Calculated properties

K₃CsSe₂S₄ in Cm by GGA-PBE (remark: doubtful: it includes the strain energy of another functional's geometry) => ΔH_mix relative to CsK₃Se₆ (Cm) and CsK₃S₆ (Cm) 5.157 meV per atom